Simulation summary

[r2SCAN] trigonal Cs₂LiRhBr₆ in No. 164 (remark: doubtful): average electron effective mass = 1.38 m₀